Computed values

formula; symmetry; case; functional; remark; valence band maximum below the vacuum level [eV]
AsO8PSb2; -; two-dimensional (2D) nanosheet; HSE06@PBE; doubtful; 7.4
lithium thiogallate; P-3m1; (10-10) surface plane, film thickness 9.2 Å; PW91; -; 6.3